{"formula": "otherwise H-covered Si0.5Ge0.5(001)-2×1", "case": "band of the antisymmetric deformation of SiH3 bonded to Si (4 modes per cell) at the reacting site after the step Si2H6(g) → SiH3* + SiH3* (at the two atoms of one dimer (bare Si and bare Si)), 2.5 nm² cell", "xc": "r2SCAN+rVV10", "remark": "the product may have lower forms", "harmonic wavenumber (intensity-weighted mean) [cm-1]": 935, "harmonic wavenumber with D in place of H [cm-1]": 670}
{"formula": "α-cristobalite SiO2(101) with a single-silanol density of 4.9 nm⁻²", "case": "reaction O-AlEt2* + NH2 → O-AlEt(CH2CH2)* + NH3 (hydrogen abstraction by a radical; following O-H* + AlEt3 → O-AlEt2* + C2H6; the grafted Al is bonded to one O and one OH of the surface), 1.63 nm² supercell", "xc": "rev-vdW-DF2//r2SCAN+rVV10", "remark": "not checked against measurements; depends by tenths of an eV on whether the radical is hydrogen-bonded; depends on whether the radical takes a hydrogen bond", "activation barrier (from the adsorbed state) [eV]": 0.04, "transition-state energy (relative to the separated reactants) [eV]": -0.53, "reverse barrier (from the adsorbed products) [eV]": 0.84, "overall barrier (largest rise from any state to a later one, desorption included) [eV]": 0.76}
{"formula": "amorphous In-Ga-Zn oxide (In:Ga:Zn = 1:3:2)", "case": "O atom (bonded to 2 Ga and 1 Zn; 3.33 Å from the defect) at an O vacancy holding one H (charge +1; as H on metal; the missing O was bonded to 2 In and 1 Ga; nearest metals Ga at 1.8 Å, In at 2.1 Å, In at 2.2 Å, Ga at 3.1 Å and Ga at 3.2 Å)", "xc": "DFT-r2SCAN", "remark": "not checked against measurements; a learned potential made the glass; without the cell's charged background, about 0.2 eV higher per unit of positive charge; with the core hole its sign may differ", "initial-state O 1s binding-energy shift (relative to its element's mean in the defect-free film) [eV]": -0.42, "initial-state O 1s binding-energy shift (relative to the same atom without the defect) [eV]": 0.14}
{"formula": "SiMe3(NEt2) adsorbed on amorphous Al2O3 with 7.2 OH per nm²", "case": "molecularly adsorbed at 0.90 per nm²", "xc": "r2SCAN+rVV10", "remark": "not checked against measurements; one small patch, and a learned potential made the glass; the surface is metastable, as it has a lower form", "adsorption energy (negative if bound) [eV]": -1.10}
{"formula": "2H-WS2", "sg": "P63/mmc", "case": "interstitial Co, in the growth that favours it most, with chemical potentials relative to the elements of 0 eV for Co", "xc": "r2SCAN+rVV10 with HSE06 band edges", "remark": "a lower state may be missing; not checked against measurements", "formation energy with Fermi level at valence band top (charge +2) [eV]": 1.18, "formation energy with Fermi level at valence band top (charge +1) [eV]": 0.94, "formation energy with Fermi level at valence band top (charge 0) [eV]": 1.54, "formation energy with Fermi level at valence band top (charge -1) [eV]": 2.43, "formation energy with Fermi level in mid gap [eV]": 1.54}
{"formula": "cubic YPb3 intermetallic", "sg": "No. 221", "case": "r2SCAN-relaxed structure", "xc": "r2SCAN + Boltzmann transport with a constant mean free path", "remark": "this method missed its lab check", "apparent carrier density from the size of the mean Hall coefficient at 295 K [×10²² cm⁻³]": 3.53, "Hall mobility at 295 K per nm of mean free path [cm²/(V s)]": 1.76}
{"formula": "the reaction C2H2* → 2 CH* on Ir(111) precovered with 3.9 C per nm²", "case": "1.03 nm² cell", "xc": "rev-vdW-DF2", "remark": "this method missed its lab check on clean surfaces' barriers; the search may have missed a lower arrangement of the layer; the barrier may be far too high, as the top wasn't joined to the reactant; no saddle, as the path falls straight to the products", "energy of the proposed path's top above the adsorbed reactant [eV]": 0.86, "energy of the proposed path's top above the separately adsorbed products [eV]": 1.06}
{"formula": "gas-phase reaction FeCp2 + NH3 → FeCp(NH2) + CpH", "xc": "transition-state theory on ωB97M(2)//PBE0-D3(BJ)", "remark": "not checked against measurements; the saddle lies below the separated products; far from the other functionals; the products need a change of spin; the barrier from the reactants' complex may be much higher", "log10 of the rate per molecule in s⁻¹ under 100 Pa of the co-reactant (200 °C)": -33.5, "log10 of the rate per molecule in s⁻¹ under 100 Pa of the co-reactant (300 °C)": -26.9, "log10 of the rate per molecule in s⁻¹ under 100 Pa of the co-reactant (400 °C)": -22.3}
{"formula": "monoclinic ZrO2", "sg": "No. 14", "case": "C-for-O substitution paired with an O vacancy, charge +1, spin 1/2, on the O site with 4 Zr at a mean 2.21 Å and the O site with 3 Zr at a mean 2.09 Å, about C1 symmetry, nucleus: Zr with 5 O at 2.05 to 2.18 Å and 1 C at 2.18 Å, 2.18 Å from the atom with the most spin", "xc": "DFT-HSE06", "remark": "this charge is never the stable one; the isotropic part lacks core polarization", "axial ⁹¹Zr hyperfine coupling b (A∥ = a + 2b) [MHz]": -4.74}
{"formula": "W (110), bare", "case": "reaction [C5H14NSi]* + TaCl5 → Cl* + [C5H14NSi]TaCl4* at a full inhibitor layer of (dimethylamino)trimethylsilane (bound by SiMe3(NMe2) → SiC5H14N* + ½ H2; 2.0 per nm²), 1.48 nm² supercell", "xc": "rev-vdW-DF2//r2SCAN+rVV10", "remark": "not checked against measurements; an unconfirmed saddle; its electronic state is in doubt", "transition-state energy (relative to the separated reactants) [eV]": 0.17, "activation barrier (from the adsorbed state) [eV]": 0.76}
{"formula": "(0001) face of hexagonal-phase La2O3 after hydroxylation, with OH at an areal density of 10.0 nm⁻²", "case": "surface O atom (bonded to H and 2 La, and to Hf of the adsorbate; 0.1 Å above the adsorbate-free surface's top heavy atom) beside the adsorbed product of the step O-H* + Hf(NMe2)4 → O-Hf(NMe2)3* + HNMe2, adsorbate coverage of 0.83 per nm²", "xc": "r2SCAN+rVV10", "remark": "one of several forms of this termination; the surface is metastable, as it has a lower form; the product may have lower forms", "bond length O-H [Å]": 0.96, "shortest bond length O-La [Å]": 2.58, "longest bond length O-La [Å]": 2.59, "bond length O-Hf (to the adsorbate) [Å]": 2.21}
{"formula": "cubic tantalum hydride (TaH2)", "sg": "No. 225", "case": "r2SCAN-relaxed structure", "xc": "r2SCAN + SOC + Boltzmann transport with a constant mean free path", "remark": "the same calculation in r2SCAN missed its lab check", "apparent carrier density from the size of the mean Hall coefficient at 295 K [×10²² cm⁻³]": 3.69, "Hall mobility at 295 K per nm of mean free path [cm²/(V s)]": 2.25}
{"formula": "InGaZnO4 quenched into the amorphous state at 270 K ps⁻¹", "case": "Ga atom (neighbours O at 1.84, 1.85, 1.85 and 1.89 Å; nearest metal Ga at 3.06 Å; 4.18 Å from the defect) at an O vacancy (charge +1; the missing O was bonded to 1 In, 1 Ga and 2 Zn; nearest metals Ga at 1.8 Å, Zn at 2.1 Å, In at 2.3 Å, Zn at 2.7 Å and Ga at 3.5 Å)", "xc": "HSE06 on r2SCAN geometries", "remark": "not checked against measurements; a learned potential made the glass; it may ionize in a larger cell; this method's Ga and In couplings were 30 to 70% too small in two measured radicals; the isotropic part lacks core polarization; this form is never the stable one in HSE06", "isotropic ⁶⁹Ga hyperfine coupling [MHz]": 77.1, "principal ⁶⁹Ga hyperfine value (smallest in size) [MHz]": 72.8, "principal ⁶⁹Ga hyperfine value (middle in size) [MHz]": 73.1, "principal ⁶⁹Ga hyperfine value (largest in size) [MHz]": 85.3}
{"formula": "Si", "case": "C in an interstitial position paired with F in an interstitial position, charge 0, spin 1/2, about Cs symmetry, nucleus: Si with 4 Si at 2.34 to 2.36 Å, 3.32 Å from the atom with the most spin, mean of 2 alike", "xc": "PBEsol on HSE06 geometries", "remark": "sensitive to the k-mesh", "net spin on the atom (in its Voronoi cell) [electrons]": 0.029}
{"formula": "ferroelectric orthorhombic HfO2", "case": "H in an interstitial position, charge 0, spin 1/2, about C1 symmetry, nucleus: H with 1 O at 1.05 Å and 3 Hf at 2.30 to 2.54 Å, part of the defect and with the most spin", "xc": "DD-PBE0 on HSE06 geometries", "remark": "this charge is never the stable one; the electron may be partly the host's own", "isotropic ¹H hyperfine coupling a [MHz]": 54.9, "axial ¹H hyperfine coupling b (A∥ = a + 2b) [MHz]": 22.0, "net spin on the atom (in its Voronoi cell) [electrons]": 0.279}
{"formula": "the reaction BH3* → BH2* + H* on Rh(111)", "xc": "harmonic transition-state theory on rev-vdW-DF2", "remark": "this method missed its lab check on barriers", "log10 of the forward rate constant in s⁻¹ (200 °C)": 13.0, "log10 of the forward rate constant in s⁻¹ (300 °C)": 13.1, "log10 of the forward rate constant in s⁻¹ (400 °C)": 13.1, "log10 of the backward rate constant in s⁻¹ (300 °C, per site at unit coverages)": 11.1, "log10 of the reaction probability per collision from the gas (300 °C)": 0.0}
{"formula": "elementary step cyclo[CH2CH2CH2CH2CH2CH2]* → cyclo[CH2CH2CH2CH2CH2CH]* + H* on the Ru(10-11) surface", "xc": "harmonic transition-state theory on r2SCAN+rVV10//rev-vdW-DF2", "remark": "the same calculation in rev-vdW-DF2 missed its lab check on barriers", "log10 of the forward rate constant in s⁻¹ (200 °C)": 7.9, "log10 of the forward rate constant in s⁻¹ (300 °C)": 8.7, "log10 of the forward rate constant in s⁻¹ (400 °C)": 9.3, "log10 of the backward rate constant in s⁻¹ (300 °C, per site at unit coverages)": 3.7, "log10 of the reaction probability per collision from the gas (300 °C)": 0.0}
{"formula": "CH3CHC adsorbed on Si-terminated TiSi(210) (axes b < c < a)", "xc": "rev-vdW-DF2", "net Bader charge on the adsorbate [e]": -1.26, "work function change on adsorption (one adsorbate per 0.97 nm²) [eV]": -0.34, "highest harmonic wavenumber of the adsorbate [cm-1]": 3013}
{"formula": "cubic diamond (C)", "case": "native C interstitial paired with H in an interstitial position, ground-state configuration in each charge state", "xc": "DD-r2SCAN", "lowest principal value of the elastic dipole (positive if it expands the crystal) (charge 0) [eV]": 22.5, "middle principal value of the elastic dipole (positive if it expands the crystal) (charge 0) [eV]": 22.5, "highest principal value of the elastic dipole (positive if it expands the crystal) (charge 0) [eV]": 66.9}
{"formula": "polar orthorhombic (Pca21) HfO2 with Ta on 12.5% of the cation sites and N on 6.25% of the anion sites", "case": "stress-free, one quasi-random Hf28Ta4O60N4 cell, uniform polarization reversal through the tetragonal structure", "xc": "HSE06 on r2SCAN+rVV10 geometries", "remark": "the tetragonal structure is distorted", "calculated band gap (at the transition state) [eV]": 4.51}
{"formula": "bixbyite In2O3", "sg": "Ia-3", "case": "interstitial Cl, in the growth that favours it most, with chemical potentials relative to the elements of -1.2 eV for Cl", "xc": "r2SCAN with HSE06 band edges", "remark": "a lower state may be missing; an unsure finite-size correction; not checked against measurements", "formation energy with Fermi level at valence band top (charge +3) [eV]": 2.17}
{"formula": "an N vacancy with added S near the interface of Si3N4 on Si(001)", "case": "0.1 Å into the Si from interface 1", "xc": "TASK", "remark": "one site in one model; the same calculation in HSE06 missed its lab check", "transition level above valence band of Si (+1/0) [eV]": 0.99}
{"formula": "non-crystalline In–Ga–Zn oxide with [In]:[Ga]:[Zn] = 1:3:6", "case": "Zn atom (bonded to 4 O at 1.92 to 2.27 Å), sample 1, generated by quenching, no defect introduced", "xc": "r2SCAN with semicore states", "remark": "such values missed their lab check; a learned potential made the glass", "quadrupole coupling C_Q of ⁶⁷Zn [MHz]": 35.7}
{"formula": "YAG (Y3Al5O12)", "case": "P-for-Y substitution", "xc": "DFT-r2SCAN", "distance from the P atom to its nearest neighbour, O (charge +2) [Å]": 1.53, "displacement of the P atom from the lattice site (charge +2) [Å]": 1.08, "distance from the P atom to its nearest neighbour, O (charge 0) [Å]": 1.69, "displacement of the P atom from the lattice site (charge 0) [Å]": 0.80}
{"formula": "beta-Si3N4", "case": "Mg-for-Si substitution paired with H in an interstitial position, charge 0, Cs symmetry, local vibrational mode: the highest of 3 found about its light atoms, mainly a stretch of N-H", "xc": "PBEsol at r2SCAN's lattice", "harmonic wavenumber [cm-1]": 3204}
{"formula": "AlH(CH3)2Br* + ScBr2* → Al(CH3)2Br* + ScHBr2* step on the (111) surface of Al3Sc with mixed Al/Sc termination", "xc": "rev-vdW-DF2", "remark": "this method puts whole depositions too far uphill", "reaction energy (each species adsorbed separately) [eV]": -0.16}
{"formula": "the fcc Cu(111) / L12 Al3Sc(111) junction", "case": "listed from the bottom up, matched at 16:3 surface cells, strained by up to 0.5%, each crystal's close-packed rows turned from the last one's by 30°", "xc": "LAK + Landauer transport", "remark": "the same calculation in r2SCAN missed its lab check on sharp joins of pure metals; an idealized interface", "specific resistance [fΩ m²]": 1.60, "mean electron reflection probability (incident from the lower Cu) [%]": 69.8, "mean electron reflection probability (incident from the upper Al3Sc) [%]": 37.3, "Landauer conductance per area [×10¹⁵ S/m²]": 0.3357}
{"formula": "gas-phase dissociative electron attachment e⁻ + GeMe2F → GeMeF + CH3⁻", "xc": "ωB97M-V//ωB97X-D3(BJ)", "remark": "not checked against measurements", "thermochemical threshold energy at 0 K [eV]": 1.53}
{"formula": "bond-breaking step that turns adsorbed CH3C(CH2)NC into adsorbed CH3C(CH)NC plus hydrogen adatom on Ni/Si-terminated NiSi(111)", "xc": "harmonic transition-state theory on optB88-vdW//rev-vdW-DF2", "remark": "the same calculation in rev-vdW-DF2 missed its lab check on barriers; the surface itself rearranges; the barrier may be far too high, as the path may not begin at the reactant's lowest pose", "log10 of the forward rate constant in s⁻¹ (200 °C)": -0.8, "log10 of the forward rate constant in s⁻¹ (300 °C)": 1.7, "log10 of the forward rate constant in s⁻¹ (400 °C)": 3.5, "log10 of the backward rate constant in s⁻¹ (300 °C, per site at unit coverages)": 1.1}
{"formula": "polar orthorhombic (Pca21) HfO2 with Bi on 12.5% of the cation sites and compensating vacancies on 3.12% of the O sites", "case": "stress-free, one quasi-random Hf28Bi4O62 cell", "xc": "r2SCAN+rVV10", "mean static permittivity (at fixed strain)": 24.0, "static permittivity along the long axis a (at fixed strain)": 21.4, "static permittivity along b (at fixed strain)": 24.7, "static permittivity along the polar axis c (at fixed strain)": 25.8}
{"formula": "reaction cyclo[CH(Si)CHCHCHCH]* → (Cp)* + Si* on Si-terminated Mo3Si(110)", "xc": "RPBE//rev-vdW-DF2", "activation barrier from the adsorbed reactant [eV]": 0.44}
{"formula": "ZnSe", "sg": "F-43m", "case": "Na on Zn's site at the intrinsic stacking fault on (111), charge -1", "xc": "PBEsol on r2SCAN geometries", "remark": "not checked against measurements", "segregation energy (on the site nearest the fault plane, negative if bound, from the side of the polar fault on which the guest's energy is lower) [eV]": -0.043}